We ran PBEsol on SnPtGe [F-43m] and found that its average volume per atom is 20.3 Å³/atom.

When chalcopyrite CuBSe2 [I-42d] (-1.5% biaxial strain in the (100) plane) is calculated with r2SCAN, the average volume per atom is 16.6 Å³/atom.

We ran PET-OMAD-S (machine-learned potential) on WMo3 [Immm] and found that its average volume per atom is 15.4 Å³/atom.

We ran r2SCAN+SOC on ordered CdSe0.6Te0.4 [R3m, #160] and found that its average volume per atom is 31.3 Å³/atom.

We ran optB88-vdW on LaNiGe2Si [I4mm, #107] and found that its average volume per atom is 18.7 Å³/atom.

When AgAl5 [P-3m1] is calculated with r2SCAN, the average volume per atom is 16.1 Å³/atom.

When LaY3Ag2 [P4/mmm] is calculated with AM05, the average volume per atom is 26.5 Å³/atom.

When B2AsN [P-4m2] (+0.5% biaxial strain in the (001) plane) is calculated with SG4, the average volume per atom is 9.4 Å³/atom.